Simulation summary

Ti3B2 [P4/mbm] was studied in HISS, where its electronic density of states near the Fermi level (within about 0.2 eV) equals 0.773 states/eV per atom.